Computed values

## Fe2Co4GaSi (space group R-3m)
r²SCAN results
states at the Fermi level: 0.16 per eV per atom